Simulation summary

Task: estimate the rev-vdW-DF2//r2SCAN+rVV10 result for the reaction NH3(g) + CH3* → NH2* + CH4(g) (exchange with a surface group; the molecule's H atom bonds to the surface group's C atom, and the rest of the molecule stays on the surface) at a surface Ga atom on otherwise bare GaN (10-10) face strained −1.5% parallel to the surface (a neighbouring N bears H, 1.28 nm² cell) (remark: not checked against measurements; a higher saddle may lie on the way; the barrier may be largely the molecule's release from another site; the saddle covers only a later part of the step; the saddle covers only part of the step).
Answer: reverse barrier from the adsorbed products 0.54 eV

Q: What does rev-vdW-DF2//r2SCAN+rVV10 give for the ligand transfer F* + B(OCH3)3 → OCH3* + BF(OCH3)2, which hands OCH3 to a top Hf atom (originally bonded to 5 F and 3 O) on fluorinated monoclinic HfO2(-111), with 18.3 F per nm² (1.31 nm² cell) (remark: r2SCAN+rVV10 missed its lab check on barriers; a higher saddle may lie on the way; other bonds change too; the barrier may be largely the molecule's release from another site; the starting site has a lower form; the surface is metastable, as it has a lower form)?
A: The reverse barrier from the adsorbed products is 0.39 eV.

Q: What does r2SCAN+rVV10 give for the etch step Cl(g) → Cl (on the site's own Si), with the surface's Ge-Si parted (the first reaction of Cl• near the Si-Si back bond of (*Ge)(*Si)SiCl2; once the site has reacted with 1 Cl2) on Si0.5Ge0.5(100)-2×1 capped with one Cl per dimer atom (1.22 nm² cell) (remark: this method missed its lab check on barriers; another bond may react more easily; includes the strain of a crowded layer; one random arrangement of the alloy; semilocal DFT tends to lower or remove radicals' barriers; the etchant has already bound at the start; the saddle covers only part of the step; the saddle may be that of another motion)?
A: The reverse activation energy is 1.43 eV.

Task: estimate the HSE06-D3(BJ)//r2SCAN+rVV10 result for the reaction N-H* + VCl4 → N-VCl3* + HCl (first ligand exchange) on β-Si3N4 (0001) surface with NH2 and NH densities of 6.0 and 6.0 nm⁻², respectively (1.50 nm² cell) (remark: r2SCAN+rVV10 missed its lab check on barriers; a lower path may exist; other bonds change too).
Answer: reverse barrier from the adsorbed products 1.28 eV

Task: estimate the ωB97M-V//r2SCAN+rVV10 result for the reaction O-H* + SiMe3Cl + NH3 → O-SiMe3* + NH3·HCl (first ligand exchange) on OH-terminated α-cristobalite SiO2(101), 4.9 single SiOH/nm² (1.63 nm² cell) (remark: r2SCAN+rVV10 missed its lab check on barriers; a higher saddle may lie on the way; the saddle covers only a later part of the step; the saddle covers only part of the step).
Answer: reverse barrier from the adsorbed products 1.18 eV

Q: What does r2SCAN+rVV10 give for the etch step (*Si)2SnF2 → the surface without it + SnF2(g) (SnF2 leaving; once the site has reacted with 1 F2; Sn in place of the reacting Si atom) on (2×1) Si(100) with one fluorine atom chemisorbed on each atom of the surface dimers (1.18 nm² cell) (remark: this method missed its lab check on barriers; a higher saddle may lie on the way; the product is barely a minimum; the saddle covers only a later part of the step; the saddle covers only part of the step; the saddle may be that of another motion)?
A: The reverse barrier from the adsorbed products is 0.00 eV.

Q: What does r²SCAN give for an O vacancy near the GeO2/Ge(001) interface (model 2) (1.5 Å into the Ge from interface 1, total charge 0, reaction: Ge-Ge + H2 → Ge-H + H-Ge) (remark: one path at one site in one model; the products have a lower arrangement; not checked against measurements)?
A: The reverse activation energy is 1.28 eV and the total-energy change from initial to final state is 1.19 eV.

Task: estimate the r²SCAN result for a Si dangling bond (backed by three O) near the interface of SiO2 on Si0.75Ge0.25(001) strained to Si (3.6 Å into the amorphous SiO2 from interface 2, total charge 0, reaction: Si-H + NH3 → Si-NH2 + H2) (remark: one path at one site in one model; the products have a lower arrangement; not checked against measurements).
Answer: reverse activation energy 1.69 eV